{"formula": "V_O near the m-HfO2(001)/a-SiO2 interface", "case": "z = 4.6 Å into a-SiO2 (z = 0 at interface 2), bonding neighbors: 2 Si", "xc": "TASK", "remark": "one site in one model; shallow levels aren't counted", "stable charge state (EF at VBM of monoclinic HfO2) [e]": 2, "thermodynamically stable charge q with EF at EC of monoclinic HfO2 [e]": 0.00}